When a surface In atom (bonded to 2 P, and to F and Cl of the adsorbate; 0.7 Å below the adsorbate-free surface's top heavy atom) beside reacted ClF3 (split into Cl (on In and P), 2 × F (on In) and F (on P)) on clean (110) surface of InP (surface coverage 0.68 nm⁻²) is calculated with r²SCAN ΔSCF on r²SCAN+rVV10 geometries (remark: its lab check passed, but had no case like this; its calibration, in a metal, may not carry over; other products may be lower), the core-level In 3d5/2 binding energy (from the vacuum level of the adsorbate-free surface, calibrated to one measured line) is 449.90 eV. We ran r²SCAN ΔSCF on r²SCAN+rVV10 geometries on a surface In atom (bonded to 5 O, and to O of the adsorbate; 1.4 Å below the adsorbate-free surface's top heavy atom; one of 2 alike) beside the adsorbed product of the step OH* + AcOH → OAc* + H2O on surface-hydroxylated bixbyite-structured In2O3(111) bearing 3.4 bridge-bonded OH per nm² (surface coverage 0.56 nm⁻²) (remark: its calibration, in a metal, may not carry over; the product may have lower forms) and found that its core-level In 3d5/2 binding energy (from the vacuum level of the adsorbate-free surface, calibrated to one measured line) is 448.36 eV.